Computed values

A Zn atom (bonded to 4 O; 3.91 Å from the defect) at interstitial H (charge -1; as H on metal; nearest metals Zn at 1.6 Å, In at 1.9 Å, Zn at 2.6 Å, Ga at 3.0 Å and In at 3.3 Å) in amorphous InGaZnO4 was studied in r2SCAN (remark: not checked against measurements; a learned potential made the glass; usually not the lowest form at this charge; without the cell's charged background, about 0.2 eV higher per unit of positive charge; with the core hole its sign may differ), where its initial-state contribution to the Zn 1s binding energy shift from the average over Zn atoms in the defect-free film equals 0.04 eV and its initial-state ΔBE(Zn 1s) vs. the same atom without the defect equals 0.08 eV.